ScZrTaO₆ (space group No. 102) was studied in r2SCAN, where its highest LO frequency of the IR-active modes equals 804 cm^-1.
MnSnTeO₆ (space group No. 150) was studied in r2SCAN+U and HSE06, where its highest LO frequency of the IR-active modes equals 763 cm^-1.